Calculated properties

ordered Al<sub>0.8</sub>Ga<sub>0.2</sub>P in Cm by PBE+D3 → theoretical bandgap 1.6 eV
Mg<sub>2</sub>VBr<sub>6</sub> (magnesium vanadium bromide) in P-31m, Ni replacing Mg, substituted fraction x = 1/6 by vdW-DF-C09 (remark: doubtful: the moment doesn't fit the electron count, so bands are partly filled on this k-mesh) → net magnetic moment of the simulation cell (spin only) 10.17 Bohr magnetons, largest local magnetic moment (spin contribution) 2.745 Bohr magnetons
ordered CuIn<sub>0.5</sub>Al<sub>1.5</sub> in Fmm2 by PET-OMat-S (machine-learned potential) → wavenumber of the lowest-lying optical phonon at the Brillouin zone centre (negative if imaginary) 94.78 cm^-1
Ga<sub>2</sub>S<sub>3</sub> (gallium sulfide) in R-3, (11-20) face, film thickness 6.2 Å by PBEsol (remark: doubtful: the cells may differ in a second way, such as a distortion that only some of them made, so their differences needn't come from the stated change) → theoretical bandgap 2.3 eV; vs lab value: bulk Ga2S3 (Cc): band gap 2.8 eV
cristobalite-type GeO<sub>2</sub> (001) in P4<sub>1</sub>2<sub>1</sub>2, film thickness 9.0 Å by PBEsol → surface energy γ 1.6 J m-2
Pt2GeSi in P21/c by PET-OMAD-S (machine-learned potential) → bulk modulus 173 GPa
Mn2IrPd in C2/m by PBEsol → N(E) within ~0.4 eV of E<sub>F</sub> 0.991 states/eV per atom, largest local magnetic moment (spin contribution) 3.007 Bohr magnetons
WNbS2Se2 in P-6m2, neutral W interstitial, 24-atom cell by PBE+D3(BJ) → maximum change in position of a host atom 0.988 angstrom